Computed values

Calculations on the etch step (*N)(*O)2Si(NH2) + HF(g) + NH3(g) → (*O)2SiF(NH2) + *NH + NH3(g) (HF breaking the Si-N back bond, with NH3 as the proton's relay) on amorphous Si2N2O with 1.7 NH2, 3.4 OH and 3.4 NH per nm² (at the Si that starts bonded to O at 1.63, O at 1.64, N at 1.71 and N at 1.72 Å, whose 1.72 Å bond breaks, 1.18 nm² cell) with HSE06-D3(BJ)//r2SCAN+rVV10 (remark: r2SCAN+rVV10 missed its lab check on barriers; a higher saddle may lie on the way; a proton is already shared or passed in the adsorbed state; its edge-sharing tetrahedra may be unusually reactive; one patch of a glass that a learned potential made; one site of one small amorphous model; other bonds change too; the surface is metastable, as it has a lower form) yield an intrinsic activation barrier (referenced to the adsorbed reactants) of 1.40 eV. Calculations on the reaction Ta-O + H2S → Ta-SH + H-O of one molecule with one Ta-O bond in amorphous Ta2O5 (at one 2.02 Å bond picked as typical, with the attacked Ta bonded to 6 O, and the leaving O to 2 Ta at an angle of 167° to the bond) with rev-vdW-DF2 on r2SCAN+rVV10 geometries (remark: barely checked against measurements; a learned potential made the glass; other bonds change too; probably about 0.2 eV too low, to judge by coupled cluster on molecules; the search is unsure in glasses with a metal; includes the molecule's move from another atom, where it may react more easily; the attacked bond doesn't fully break) yield an Ea (from the molecule's lowest state next to the bond) of 1.40 eV. Calculations on the reaction P(SiH3)3(g) → P(SiH3)2* + SiH3* (dissociative adsorption; P(SiH3)2 goes to the Si adatom and SiH3 to the Si rest atom) at an adatom and the nearest rest atom (bare Si and bare Si) on unpassivated Si(111)-2×2 surface with silicon adatoms (A = 1.54 nm² per surface cell) with HSE06-D3(BJ)//r2SCAN+rVV10 (remark: r2SCAN+rVV10 missed its lab check on barriers; a spin crossing wasn't calculated; its electronic state is in doubt; the surface has already gained unpaired spins) yield a transition-state energy relative to the adsorbed state of 0.17 eV and an overall activation energy, largest rise from any state to a later one of 0.17 eV. Calculations on the ligand transfer F* + SiCl3(CH3) → Cl* + SiFCl2(CH3), which hands Cl to a top Hf atom (originally bonded to 6 F) on amorphous form of HfF4 (surface area of 1.39 nm² per cell) with r2SCAN+rVV10 (remark: this method missed its lab check on barriers; one site of one small amorphous model) yield a ΔE‡ relative to the adsorbed state of 0.61 eV, a transition-state energy relative to the separated reactants of -0.04 eV, a reverse reaction barrier with the products still adsorbed of 0.90 eV and an overall barrier including desorption (largest rise from any state to a later one) of 0.61 eV. Calculations on the etch step (*Ge)(*Si)(*SiH)GeF + HF(g) → (*Si)(*SiH)GeF2 + *GeH (HF breaking the Ge-Ge back bond) on H-covered Si0.5Ge0.5(100) surface (2×1, 1 H on each dimer atom) (at the reacting Ge, whose initial neighbours F, Si, Si and Ge sit at 1.77, 2.40, 2.47 and 2.44 Å, with cleavage of the 2.44 Å bond, lateral cell area 1.22 nm²) with RPBE//r2SCAN+rVV10 (remark: r2SCAN+rVV10 missed its lab check on barriers; one random arrangement of the alloy) yield an intrinsic activation barrier (referenced to the adsorbed reactants) of 1.78 eV, a transition-state energy relative to the separated reactants of 1.58 eV and an Ea,rev of 1.02 eV. Calculations on the reaction Si-O + NH3 → Si-NH2 + H-O of one molecule with one Si-O bond in vitreous Hf2Si2O5N2 (at one 1.61 Å bond picked for a low product, with the attacked Si bonded to 3 O and 1 N, and the leaving O to 1 Si and 1 Hf at an angle of 97° to the bond) with PBE0-D3(BJ) on r2SCAN+rVV10 geometries (remark: barely checked against measurements; a learned potential made the glass; other bonds change too; probably about 0.2 eV too low, to judge by coupled cluster on molecules; the search is unsure in glasses with a metal; the highest of 2 saddles; includes the molecule's move from another atom, where it may react more easily) yield an Ea (from the molecule's lowest state next to the bond) of 1.51 eV. With HSE06-D3(BJ)//r2SCAN+rVV10 with a ωB97M-V cluster correction, we obtain for the reaction (O)2SiH(NMe2)* + H2O → (O)2SiH(OH)* + HNMe2 (co-reactant's ligand exchange; following O-H* + SiH(NMe2)3 → O-SiH(NMe2)2* + HNMe2 and then O-H* + O-SiH(NMe2)2* → (O)2SiH(NMe2)* + HNMe2; the grafted Si is bonded to two O of the surface) on a-SiO2 (4.1 OH/nm²) (in-plane supercell area of 1.45 nm²) (remark: r2SCAN+rVV10 missed its lab check on barriers; one patch of a glass that a learned potential made) a transition-state energy above the adsorbed reactants of 0.80 eV, a transition-state energy relative to the separated reactants of 0.27 eV, an E(TS) − E(adsorbed products) of 1.22 eV and an overall energy barrier including desorption (largest rise from any state to a subsequent one) of 0.80 eV. With rev-vdW-DF2//r2SCAN+rVV10, we obtain for the reaction CH3* + H* → CH4(g) (recombinative desorption) at two bonded surface atoms (In-CH3 and As-H) on GaAs (110) surface, otherwise clean (A = 1.35 nm² per surface cell) (remark: r2SCAN+rVV10 missed its lab check on barriers; a higher saddle may lie on the way) an activation barrier of 1.48 eV and a reverse activation barrier measured from the adsorbed final state of 2.12 eV. With r2SCAN+rVV10, we obtain for the reaction H2O(g) → OH* + H* (dissociative adsorption; OH goes to the In atom and H to the As atom) at a threefold atom at the trench's edge and the dimer atom that it bears (bare In and bare As) on clean InAs(001)-β2(2×4) (2.96 nm² cell) (remark: this method missed its lab check on barriers) a transition-state energy relative to the adsorbed state of 1.38 eV, a transition-state energy relative to the separated reactants of 0.55 eV and an Ea,rev of 0.75 eV. Calculations on the reaction GeH4(g) → GeH3* + H* (dissociative adsorption; GeH3 goes to the Ga atom and H to the As atom) at two bonded surface atoms (bare Ga and bare As) on clean GaAs(110) (1.35 nm² cell) with rev-vdW-DF2//r2SCAN+rVV10 (remark: r2SCAN+rVV10 missed its lab check on barriers) yield a transition-state energy relative to the adsorbed state of 1.12 eV, a transition-state energy relative to the separated reactants of 0.83 eV, an Ea,rev of 0.80 eV and an overall activation energy, largest rise from any state to a later one of 1.12 eV. With rev-vdW-DF2//r2SCAN+rVV10, we obtain for the etch step (*Ge)GeBr3 + HBr(g) → *GeH + GeBr4(g) (HBr breaking the last Ge-Ge back bond; once the site has reacted with 2 HBr) on Br/Ge(100)-(2×1) with Br-Ge-Ge-Br dimers (simulation cell of 1.28 nm²) (remark: r2SCAN+rVV10 missed its lab check on barriers; a barrierless path may exist; a higher saddle may lie on the way; includes the strain of a crowded layer; the saddle covers only a later part of the step) an intrinsic activation barrier (referenced to the adsorbed reactants) of 0.51 eV, a transition-state energy relative to the separated reactants of 0.32 eV and an overall energy barrier (largest increase from any state to a subsequent one, including desorption) of 0.51 eV. With ωB97M-V//r2SCAN+rVV10, we obtain for the reaction O-Zr(C5H5)(NMe2)2* + H2O → O-Zr(C5H5)(NMe2)(OH)* + HNMe2 (co-reactant's ligand exchange; following O-H* + ZrCp(NMe2)3 → O-Zr(C5H5)(NMe2)2* + HNMe2; the grafted Zr is bonded to two O of the surface) on hydroxylated monoclinic HfO2(-111), with 2.3 terminal OH and 2.3 bridging OH per nm² (1.31 nm² cell) (remark: r2SCAN+rVV10 missed its lab check on barriers; a higher saddle may lie on the way; the barrier may be largely the molecule's release from another site) a transition-state energy relative to the adsorbed state of 2.25 eV, a transition-state energy relative to the separated reactants of 0.91 eV and a reverse activation barrier measured from the adsorbed final state of 0.92 eV. Calculations on the reaction O-Hf(C5H5)(NMe2)2* + H2O → O-Hf(C5H5)(NMe2)(OH)* + HNMe2 (co-reactant's ligand exchange; following O-H* + HfCp(NMe2)3 → O-Hf(C5H5)(NMe2)2* + HNMe2; the grafted Hf is bonded to two O of the surface) on a-InGaZnO4 with 6.9 OH/nm² (A = 1.16 nm² per surface cell) with HSE06-D3(BJ)//r2SCAN+rVV10 (remark: r2SCAN+rVV10 missed its lab check on barriers; a higher saddle may lie on the way; a lower path may exist; one patch of a glass that a learned potential made; the saddle may be that of another motion) yield a transition-state energy relative to the adsorbed state of 0.77 eV, a transition-state energy relative to the separated reactants of -0.15 eV and a reverse activation barrier measured from the adsorbed final state of 1.07 eV. With r2SCAN+rVV10, we obtain for the reaction NH2* + H* → NH* + H2(g) (elimination from an adsorbed fragment; the group's H leaves with the other site's H, and its N atom bonds to that site) at two bonded surface atoms (In-NH2 and N-H) on InN (10-10) surface, otherwise clean (A = 1.61 nm² per surface cell) (remark: not checked against measurements; a higher saddle may lie on the way; the surface rearranged as it relaxed) an activation barrier of 4.03 eV and a reverse barrier height with respect to an intermediate of 1.05 eV. With HSE06-D3(BJ)//r2SCAN+rVV10, we obtain for the reaction 2 N (adatoms) → N2(g) (desorption of a group V dimer) at two adatoms in neighbouring hollows (bare N and bare N) on clean GaN(0001) with N adatoms, strained by −1.5% in its plane (not counting the cost of moving one adatom there from the 2×2 pattern, 1.02 nm² cell) (remark: not checked against measurements; a spin crossing wasn't calculated; a structure isn't fully relaxed; its electronic state is in doubt; the forward barrier counts from a state in which a bond has already changed; the path was followed in a higher electronic state) an Ea (relative to an intermediate) of 3.11 eV. Calculations on the etch step H2O2(g) → H2O (near the surface, with no covalent bond to it) + O (on the site's neighbour Si and a further C), with the surface's Si-C parted (the first reaction of H2O2 near the C-Si back bond of (*Si)3CH) on H-covered 4H-SiC(000-1) with one adatom bound to each topmost C (simulation cell of 0.98 nm²) with r2SCAN+rVV10 (remark: this method missed its lab check on barriers; a structure isn't fully relaxed; another bond may react more easily; on the hexagonally stacked one of this polytype's two terraces) yield an intrinsic activation barrier (referenced to the adsorbed reactants) of 1.73 eV, a transition-state energy relative to the separated reactants of 1.48 eV, an Ea,rev of 3.70 eV and an overall activation energy (maximum energy increase from any state to any subsequent state) of 1.73 eV. With HSE06-D3(BJ)//r2SCAN+rVV10, we obtain for the etch step SF4(g) → F (on 2 Sr) + F (on 3 Sr and 1 Ti) + SF2 (on 2 O and 2 Sr), with the surface's Ti-O, Sr-O and Sr-O parted (SF4 breaking its S-F bond) on SrTiO3(001) (tetragonal phase, SrO termination, no adsorbates) (surface area of 1.21 nm² per cell) (remark: not checked against measurements; the path starts from an adduct; the saddle covers only a later part of the step) an activation energy from the initial state of 0.05 eV and a transition-state energy relative to the separated reactants of -2.66 eV. With r2SCAN+rVV10, we obtain for the etch step *OH + *OH → *O + H2O(g) (H2O forming from OH and a neighbouring OH; once the site has reacted with 2 HBr) on bare RuO2(110) (1.18 nm² cell) (remark: not checked against measurements; r2SCAN+rVV10's magnetism here may be an artefact; the initial surface may have a lower form) an activation barrier of 2.30 eV and a reverse reaction barrier with the products still adsorbed of 1.25 eV. Calculations on the reaction Cl* + H* → HCl(g) (recombinative desorption) at two top atoms that face each other across a trough (In-Cl and P-H) on InP (110) surface, otherwise clean (A = 1.47 nm² per surface cell) with rev-vdW-DF2//r2SCAN+rVV10 (remark: r2SCAN+rVV10 missed its lab check on barriers; the saddle may be that of another motion) yield an activation barrier of 0.95 eV, a reverse activation barrier measured from the adsorbed final state of 0.00 eV and an overall energy barrier including desorption (largest rise from any state to a later one) of 1.23 eV. Calculations on the reaction O-ZnCl* + H2O → O-Zn(OH)* + HCl (co-reactant's ligand exchange; following O-H* + ZnCl2 → O-ZnCl* + HCl; the grafted Zn is bonded to one O and two OH of the surface) on hydroxylated β-Ga2O3(010) surface (5.8 terminal OH nm⁻², 5.8 bridging OH nm⁻²) (A = 1.37 nm² per surface cell) with rev-vdW-DF2//r2SCAN+rVV10 (remark: r2SCAN+rVV10 missed its lab check on barriers; the barrier may be largely the molecule's release from another site; the reference surface relaxed to a lower form) yield a transition-state energy relative to the adsorbed state of 1.38 eV, a transition-state energy relative to the separated reactants of 0.67 eV, a reverse activation barrier measured from the adsorbed final state of 0.00 eV and an overall energy barrier including desorption (largest rise from any state to a later one) of 1.63 eV. Calculations on the etch step *WOF2 + *F → WOF3(g) (the W is an adatom, and takes F from the terrace) on W(110) with 0.9 F per nm² on its terrace (1.13 nm² cell) with rev-vdW-DF2//r2SCAN+rVV10 (remark: not checked against measurements; the saddle may be that of another motion) yield an activation barrier of 0.65 eV and a reverse reaction barrier with the products still adsorbed of 0.31 eV. With r2SCAN+rVV10, we obtain for the reaction N2H4(g) → N2H3* + H* (dissociative adsorption; N2H3 goes to the Al atom and H to the N atom) at two top atoms that face each other across a trough (bare Al and bare N) on AlN(10-10) (clean surface) (in-plane supercell area of 1.23 nm²) (remark: this method missed its lab check on barriers) a transition-state energy above the adsorbed reactants of 0.07 eV, a transition-state energy relative to the separated reactants of -2.70 eV and an Ea,rev of 0.68 eV. Calculations on the reaction Ge-Ge + H2S → Ge-SH + H-Ge of one molecule with one Ge-Ge bond in vitreous GeSe (single site chosen for a low-energy TS: bond length 2.6 Å, Ge under attack bound to 2 Se and 1 Ge, departing Ge bound to 2 Se and 2 Ge with angles of 103°, 110° and 127° to that bond) with r2SCAN on r2SCAN+rVV10 geometries (remark: barely checked against measurements; a learned potential made the glass; other bonds change too; probably about 0.2 eV too low, to judge by coupled cluster on molecules) yield an Ea (from the molecule's lowest state next to the bond) of 0.50 eV. With ωB97M-V//r2SCAN+rVV10, we obtain for the ligand transfer O* + PCl3 → O-PCl2* + Cl*, which hands Cl to a top Y atom (originally bonded to 5 O) on bare bixbyite Y2O3(111) (1.94 nm² cell) (remark: not checked against measurements; a barrierless path may exist; a lower path may exist; the ligand ends on another atom) a ΔE‡ relative to the adsorbed state of 0.18 eV, a transition-state energy relative to the separated reactants of -0.77 eV, a reverse reaction barrier of 3.01 eV and an overall energy barrier (largest energy rise from any state to any later state) of 0.18 eV.